First-principles data

compound & symmetry & theory & result \\
\hline
Eu$_3$Rh$_8$B$_6$ & Fmmm & r2SCAN & C44 88.8 GPa; C55 93.1 GPa; C66 89.7 GPa \\
C$_7$H$_{12}$N$_6$ & P-1 & r²SCAN+rVV10 & C45 -7.9 GPa; C46 -1.8 GPa; C56 3.2 GPa \\
BiNiIn2O6 & R3 & r²SCAN+U & C15 6.5 GPa \\
Ca$_6$Pd$_2$N & P2$_1$/c & r2SCAN & C44 25.4 GPa; C55 17.6 GPa; C66 19.7 GPa; C15 -1.8 GPa; C25 -1.1 GPa; C35 0.3 GPa \\
TiCoAs & Pnma & r2SCAN & C44 100 GPa; C55 114 GPa; C66 120 GPa \\
C$_{10}$H$_{13}$ClO$_2$ & P2$_1$ & r²SCAN+rVV10 & C44 4.1 GPa; C55 5.0 GPa; C66 11.2 GPa; C15 -0.2 GPa; C25 -0.6 GPa; C35 0.9 GPa \\
Mg$_2$RhPd & Fm-3m & r2SCAN & C11 184 GPa; C12 85.4 GPa; C44 72.6 GPa \\
Ni5Cu2Al & I4/mmm & r2SCAN & C11 263 GPa; C12 154 GPa; C13 171 GPa; C33 239 GPa; C44 132 GPa; C66 116 GPa \\
RuRh3Pt4 & C2/m & r2SCAN & C11 478 GPa; C12 193 GPa; C13 183 GPa; C22 446 GPa; C23 213 GPa; C33 452 GPa \\
Y$_2$Mn$_3$FeGe$_4$ & P-4m2 & r2SCAN & C11 154 GPa; C12 58.2 GPa; C13 54.4 GPa; C33 171 GPa; C44 61.0 GPa; C66 61.7 GPa \\
ZrSnF6 & P2/c & r²SCAN+rVV10 & C44 18.5 GPa; C55 35.8 GPa; C66 30.6 GPa; C15 -3.0 GPa; C25 -0.4 GPa; C35 -13.2 GPa \\
Ba$_9$Ca$_3$La$_4$Fe$_8$O$_{30}$ & P1 & r²SCAN+U & C44 55.7 GPa; C55 43.1 GPa; C66 42.6 GPa; C14 -0.1 GPa; C15 0.0 GPa; C16 -3.2 GPa \\
ordered Ga$_{0.75}$Al$_{0.25}$N & Pm & r2SCAN & C44 119 GPa; C55 102 GPa; C66 102 GPa; C15 0.0 GPa; C25 0.8 GPa; C35 -1.3 GPa \\
monoclinic AuSe$_{2}$Te$_{3}$Y$_{6}$ & C2/m & r²SCAN+rVV10 & C11 118 GPa; C12 34.2 GPa; C13 47.5 GPa; C22 117 GPa; C23 47.0 GPa; C33 102 GPa \\
Zr-umbite (K$_2$ZrSi$_3$O$_9$·H$_2$O) & - & r2SCAN & C44 27.8 GPa; C55 27.1 GPa; C66 39.3 GPa \\
Mg$_5$In$_5$Ga$_2$ & C2/m & r2SCAN & C44 13.9 GPa; C55 12.4 GPa; C66 11.4 GPa; C15 0.6 GPa; C25 -0.6 GPa; C35 -1.1 GPa \\